First-principles data

1. 4H-carborundum [P6₃mc], Mg on the Si site, 4H host, defect with charge +1 and trigonal C3v symmetry: RPBE at r2SCAN's lattice average distance between the defect Mg atom and 4 neighboring C atoms 2.115 Å